Co₇Hf in No. 123 by r²SCAN -> formation energy -0.05 eV per atom
Ni₄B₉N₉Br₈ in No. 156 by r²SCAN+rVV10 -> formation energy -1.11 eV per atom
Zn₂Au₂K in No. 139 by r²SCAN -> formation energy -0.26 eV per atom
SnIn₄ in No. 166 by r²SCAN+rVV10 -> formation energy 0.04 eV per atom
MnSiN₂ in No. 26 by r²SCAN -> formation energy -1.00 eV per atom
Y4C7 in P21/c by HSE06 -> formation energy -0.35 eV per atom
MgC₂ in No. 136 by HSE06 -> formation energy 0.41 eV per atom; vs lab value: formation enthalpy 21 kcal/mol, or 0.304 eV/atom (298 K)
ScHf in P4/nmm by r²SCAN+D4 -> formation energy 0.08 eV per atom
LuAu3Ga2O6 in P63/mcm by r²SCAN -> formation energy -1.65 eV per atom
Rh2AlGe2 in P3m1 by r²SCAN+rVV10 -> formation energy -0.56 eV per atom
YZr2Co2NiSb3 in P3m1 by r²SCAN -> formation energy -0.82 eV per atom
Mg3B4O in P-3m1 by r²SCAN -> formation energy -0.86 eV per atom
Pt₂FeKO₆ in No. 162 by r²SCAN+U -> formation energy -1.19 eV per atom
FeYBa₂O₆ in No. 225 by r²SCAN+U -> formation energy -2.71 eV per atom
orthorhombic perovskite OsSrO₃ by r²SCAN -> formation energy -1.95 eV per atom
Ba₃As₂O₈ in No. 166 by HSE06 -> formation energy -2.38 eV per atom; vs lab value: formation enthalpy -3421.7 kJ/mol (298.15 K)